Computed values

According to DFT-PBE, the (100) surface of HfZrO4 (I-4m2) (8.0 Å film) (remark: doubtful: it includes the strain energy of another functional's geometry) has a γ_surf of 0.9 J/m².

At the DFT-PBEsol level, AuCdSn2 (No. 164) shows a density of electronic states g(E) within roughly 0.2 eV on either side of the Fermi level of 0.347 states/eV per atom, an average Fermi velocity of 8.596 10⁵ m/s, a Voigt–Reuss–Hill shear modulus of 17.91 GPa, a Young's modulus E in the Hill approximation of 49.05 GPa, a C11 of 85.29 GPa and a C12 of 57.43 GPa.

At the PET-OMAD-S (machine-learned potential) level, neutral antisite Si on the W sublattice in NbW2Si6 (No. 21) (36-atom cell, from the pure elements) shows an E_form of 3.7 eV.

According to HSEsol, a sheet of 1T-Sc2CCl2 (2 layers) has a theoretical E_gap of 1.6 eV.

According to DFT-PBEsol, ordered Al0.75Ga0.25N (No. 156) has a ρ of 4.013 g/cm3, an average nearest-neighbour interatomic distance of 1.903 Å, a lattice parameter a of 3.130 Å, a lattice parameter c of 10.08 Å, an Al–neighbour distance averaged over the 4 closest atoms of 1.899 Å and a Ga–neighbour distance averaged over the 4 closest atoms of 1.934 Å.

According to SevenNet-0+D3(BJ) (machine-learned potential), ordered Sn0.5Si0.5O2 (No. 4) (remark: doubtful: it relaxed to a cell whose proportions differ from the given one's by over 8%) has a volume per atom of 14 Å^3/atom.

According to DFT (LDA), a neutral vacancy on the As sublattice (site 4 of 5) in ordered Ga0.4In0.6As (No. 8) (40-atom cell) has a theoretical HOMO-LUMO gap of 0.000 eV.

According to DFT-PBE, the (010) surface of baddeleyite (zirconia) (10.5 Å film) has a valence band maximum below the vacuum level of 3.6 eV.